First-principles data

At the WC level, SrSi2-type BaSi2 (remark: doubtful: the k-points may have missed a band edge, or a crossing of bands) shows a computed electronic gap between occupied and empty levels of 0.057 eV.